formula; space group; system; theory; DOS within ~0.2 eV of EF [states/eV per atom]
CrB-type HfAl; Cmcm; (110) surface, 12.3 Å film; LDA; 0.938
Mg3TiNi4; P4/mmm; (110) surface, 6.3 Å film; HSE; 0.443